formula & space group & case & functional & calculated band gap [eV] \\
\hline
YCaSeS & R3m & (112̄0)-oriented surface, 9.9 Å film & HISS & 0.00 \\
HgGeSe & P21/m & (100) surface, 7.9 Å film & HISS+SOC & 0.89 \\
InPt₄Pd₄ & I4/mmm & - & HSE & 0.00 \\
AlB₂As₃ & I4̄m2 & (100)-oriented surface, 5.3 Å film & HSE & 0.00 \\
Nb2MoGe6 & C222 & - & r²SCAN & 0.00 \\
MgSrSi₄ & P6/mmm & - & r²SCAN & 0.00 \\
AgS₂ & Pa3̄ & (001)-oriented surface, 9.2 Å film & HSE & 0.00 \\
PtSn₂S₆ & C2/m & - & GW (G₀W₀@r2SCAN) & 2.22 \\
cesium strontium chloride & P4/mbm & (100)-oriented surface, 3.9 Å film & HSE12s & 5.48 \\
InMgAsSe & R3m & - & CAM-B3LYP & 3.73 \\
Zn₂CdO₃ & I4̄m2 & (100)-oriented surface, 9.9 Å film & HISS & 2.74 \\
InAuPd₃ & Cmcm & - & HSE & 0.00 \\